Computed values

When CaMgSi2O6 (C2/c) is measured, the bulk modulus is 111.8 GPa (pyroxene, 300 K, isothermal).
Task: estimate the r2SCAN+U result for diopside (calcium magnesium metasilicate) (space group C2/c, #15).
Answer: B_0 116 GPa

Q: What does r²SCAN give for Pt4Na3Ge4 (space group I-43m, #217)?
A: The B_0 is 97 GPa.